- WCl5(ads) → WCl4(ads) + Cl(ads) on Si-terminated tetragonal WSi2(112): rev-vdW-DF2 (remark: a reactant or product has no intact minimum; further bonds break past the saddle) tungsten-chlorine distance in the activated complex (bond being broken) 3.26 Å, imaginary frequency of the transition state (magnitude, rigid slab) 54 1/cm, net Bader charge of the adsorbate at the transition state -1.72 e, zero-point energy contribution to the forward activation barrier -0.01 eV